Simulation summary

r2SCAN+rVV10 predicts that monoclinic C15H18BrNO4S in P21, #4 has a distance to the convex hull of 194 meV per atom, a cohesive energy per atom of 4.73 eV atom⁻¹ and a mass density of 1.62 g/cm3.
r2SCAN gives tetragonal LaSbO in I4/mmm, #139 an electronic density of states at the Fermi level N(E_F) of 0.20 per eV per atom.
r2SCAN gives trigonal LaRhTe in P3m1, #156 a La 5d orbital occupancy per atom of 2.1, an E_F-referenced center of mass of the occupied La 5d partial DOS of -2.89 eV, a La 4f orbital occupancy per atom of 0.2, an E_F-referenced center of mass of the occupied La 4f partial DOS of -1.79 eV, a Rh 4d orbital occupancy per atom of 8.5 and an E_F-referenced center of mass of the occupied Rh 4d partial DOS of -2.11 eV.
r2SCAN predicts that monoclinic Sc4CuGa in Cm, #8 has a Sc 3d orbital occupancy per atom of 1.8, an E_F-referenced center of mass of the occupied Sc 3d partial DOS of -1.25 eV, a Cu 3d orbital occupancy per atom of 9.6, an E_F-referenced center of mass of the occupied Cu 3d partial DOS of -3.51 eV, a Ga 4s orbital occupancy per atom of 1.3 and an E_F-referenced center of mass of the occupied Ga 4s partial DOS of -6.44 eV.
r2SCAN+rVV10 shifted to the HSE06 gap gives triclinic C49H26 in P1, #1 a long-wavelength index of refraction of 2.11, a clamped-ion dielectric permittivity ε(∞) of 4.45, a RI at 589 nm of 2.46, an optical anisotropy Δn in the long-wavelength limit of 0.885, a birefringence at a wavelength of 589 nm of 1.415 and a direct absorption edge (α = 1 μm⁻¹) of 2.10 eV.
r2SCAN+U predicts that hexagonal iron borate in P63/mmc, #194 has an average partial charge on iron by Bader partitioning of 2.01 e, an average partial charge on boron by Bader partitioning of 2.44 e and an average partial charge on oxygen by Bader partitioning of -1.48 e.
r2SCAN+rVV10 gives C9H9N5O3 in Cc a bulk elastic modulus of 17 GPa.
r2SCAN+rVV10 gives C13H13NO2S in P-1 an energy separation between the two highest valence bands of 0.00 eV.
r2SCAN+rVV10 gives monoclinic BaBiAs in P21/m, #11 a C44 of 13.4 GPa, a C55 of 21.7 GPa, a C66 of 20.2 GPa, a C15 of -3.5 GPa, a C25 of -0.4 GPa and a C35 of 1.9 GPa.
r2SCAN gives trigonal CaSbAsO6 in P-31c, #163 an As 4p orbital occupancy per atom of 1.1, a centre of gravity of the occupied As 4p states with respect to the top of the valence band of -4.87 eV, an O 2p orbital occupancy per atom of 5.0 and a centre of gravity of the occupied O 2p states with respect to the top of the valence band of -2.08 eV.
r2SCAN gives rhombohedral Ca2Pt3Sn in R-3m, #166 a calculated energy band gap of 0.00 eV.
r2SCAN gives cubic La4Pd12Ga in Im-3m, #229 a La 5d projected DOS at the Fermi level (states/eV per La atom) of 0.18, a La 4f projected DOS at the Fermi level (states/eV per La atom) of 0.038, a Pd 4d projected DOS at the Fermi level (states/eV per Pd atom) of 0.094, a Ga 4s projected DOS at the Fermi level (states/eV per Ga atom) of 0.028 and a Ga 4p projected DOS at the Fermi level (states/eV per Ga atom) of 0.86.